DFT results

crystal  symmetry  functional  remark  highest zone-center phonon frequency [cm-1]
Ga3AsSb2  P-4m2  PBEsol  without LO-TO splitting  244